Calculated properties

Q: What does HSE06 give for SnPbSb2O4ICl (space group Amm2) (1 + 1 superlattice)?
A: The calculated band gap is 2.59 eV.

Task: estimate the BLYP result for Co2ZrSi2 (space group I4/mmm).
Answer: density of states within about 0.4 eV of the Fermi level 0.584 states/eV per atom

Q: What does PET-MAD-S 1.6 (machine-learned potential) give for TiRh4ZnCdAl (space group P4mm) (2 + 2 superlattice)?
A: The bulk modulus is 179 GPa.

Q: What does r2SCAN give for MnRhCoGa (space group F-43m)?
A: The elastic constant C44 is 123.9 GPa, the largest spin moment on one atom is 3.495 μB, the orbital moment of the most magnetic element is 0.022 μB, the Poisson's ratio (Hill average) is 0.277, the longitudinal speed of sound in a polycrystal is 5.577 km/s and the transverse speed of sound in a polycrystal is 3.096 km/s.

Q: What does MS-B86bl give for HfTiCr4 (space group F-43m) (1 + 1 superlattice)?
A: The formation energy is 0.02 eV per atom.

Task: estimate the r2SCAN result for U2SOTe2 (space group P21/m) (2 + 2 superlattice) (remark: doubtful: the cell isn't fully relaxed).
Answer: magnetic moment 0.67 μB per atom

Task: estimate the EAM (force field) result for TaCoNiAl (space group F-43m) (1 + 1 superlattice).
Answer: shear modulus (Hill average) 22.52 GPa, Young's modulus (Hill average) 63.93 GPa, highest zone-centre vibration of the computed cell 275.5 cm⁻¹, Poisson's ratio (Hill average) 0.419, longitudinal speed of sound in a polycrystal 4.053 km/s and transverse speed of sound in a polycrystal 1.512 km/s

Task: estimate the PBEsol result for hcp Y (space group P63/mmc).
Answer: density of states within about 0.4 eV of the Fermi level 1.659 states/eV per atom